Calculated properties

At the TM level, a (100)-oriented film of PtZn3 (with a thickness of about 8 Å) (remark: doubtful) shows a mean density of states in a window of roughly ±0.2 eV centred on E_F of 0.262 states/eV per atom. At the r2SCAN+rVV10 level, the trigonal Fe2Co2PtNi (10-10) surface (No. 164) (film 14.0 angstroms in thickness) shows a mean density of states in a window of roughly ±0.2 eV centred on E_F of 0.488 states/eV per atom, a spin polarization near the Fermi level of -46.15 % and a largest on-site spin moment of 3.295 Bohr magnetons. At the r2SCAN+rVV10 level, monoclinic MgCo3O6 (No. 12) shows a mean density of states in a window of roughly ±0.4 eV centred on E_F of 0.490 states/eV per atom, a spin polarization near the Fermi level of -61.98 % and a largest on-site spin moment of 0.268 Bohr magnetons. At the PBEsol+DMFT level, the orthorhombic MgNiO3 (100) surface (No. 62) (film 7.7 angstroms in thickness) shows a largest persistent d-electron local moment in the paramagnet of 0.049 Bohr magnetons and a maximum short-time (τ = 0) d-shell moment of 1.243 Bohr magnetons.